Task: estimate the HSE06 result for Nb_W with an adjacent Se vacancy in freestanding single-layer 2H-WSe2.
Answer: q at EF = E_VBM + Eg/2 -1 e, highest stable charge state 0.00 e and smallest stable q (signed) -1 e

Task: estimate the dielectric-dependent range-separated hybrid r2SCAN result for substitutional Zr on the Mo site with an adjacent H adatom in freestanding single-layer 2H-MoS2.
Answer: q at EF = E_VBM + Eg/2 -1 e, highest stable charge state 1 e and smallest stable q (signed) -1 e

Q: What does dielectric-dependent range-separated hybrid r2SCAN give for substitutional Nb on the W site with an adjacent H adatom in freestanding single-layer 2H-WS2?
A: The q at EF = E_VBM + Eg/2 is 0.00 e, the highest stable charge state is 0.00 e and the smallest stable q (signed) is -1 e.